DFT results

We ran r2SCAN+rVV10 on a neutral Al-on-In antisite in CdInAlO4 (space group R3m) (28-atom cell) and found that its calculated widest gap near the Fermi level is 1.432 eV and its calculated gap between filled and empty levels is 1.432 eV.

When a neutral vacancy on the Pt sublattice in PtFe (space group C2/m, No. 12) (periodic cell with 32 atoms) is calculated with DFT-PBEsol, the density of states within about 0.4 eV of the Fermi level is 0.971 states/eV per atom, the spin polarisation near the Fermi level is -57.90 %, the net spin moment of the cell is 51.18 μB and the largest spin moment on one atom is 2.966 μB.

We ran DFT-PBEsol on the (010) surface of CaPtGa (space group Pnma) (6.6 Å film) and found that its work function is 3.38 eV.

We ran PET-MAD-S 1.6 (machine-learned potential) on Pb2CGe (space group R3m) and found that its lowest optical phonon at the zone centre (negative if imaginary) is 41.42 cm⁻¹.

When LaMnRuSi₂ (space group I-4m2, No. 119) is calculated with PET-OMat-S (machine-learned potential), the formation energy is -0.72 eV per atom.

We ran DFT (r2SCAN) on BaSc₄Si₃ (space group P4/mmm, No. 123) and found that its lattice constant a is 4.587 Å and its lattice constant c is 9.123 Å.

We ran DFT (r2SCAN) on VW₂Si₄Ge₂ (space group Cm, No. 8) and found that its formation energy is -0.19 eV per atom.

When Ti₂ZrCN₂ (space group I4mm, No. 107) is calculated with PET-OMat-S (machine-learned potential) (remark: without LO-TO splitting), the highest zone-center phonon frequency is 643 cm⁻¹.

When Pd2GeSi (space group P4mm) is calculated with r2SCAN+rVV10, the density of states within about 0.4 eV of the Fermi level is 0.231 states/eV per atom.

When a sheet of indium monosulfide (InS) (space group P6₃/mmc, No. 194) (4 ML) is calculated with HSE06@PBE, the ionization potential is 6.36 eV.

When the (100) surface of MnCoF4 (space group Cmmm) (6.7 Å film) is calculated with DFT (r2SCAN) (remark: not the ground state; doubtful: so small a gap may close between the k-points), the calculated band gap is 0.05 eV.

When a (11-20)-oriented NaBiSSe surface (space group R3m, No. 160) (6.1 Å thick layer) is calculated with DFT-PBEsol, the ionization potential is 4.67 eV.